PBEsol on rescaled r2SCAN geometries gives Ta2Si (I4/mcm) (remark: not checked against measurements) a bulk ballistic G/A along [010] (T = 300 K) of 0.395 ×10¹⁵ S/m². PBEsol on rescaled r2SCAN geometries gives PdSi (Pnma) (remark: not checked against measurements) a bulk ballistic G/A along [100] (T = 300 K) of 0.604 ×10¹⁵ S/m². r2SCAN meta-GGA gives TaN (Fm-3m) (remark: not checked against measurements) a bulk ballistic G/A along [011] (T = 300 K) of 1.65 ×10¹⁵ S/m². PBEsol + non-self-consistent spin-orbit coupling on rescaled r2SCAN geometries gives ZrN (Fm-3m) (remark: not checked against measurements) a bulk ballistic G/A along [10-1] (T = 300 K) of 1.14 ×10¹⁵ S/m².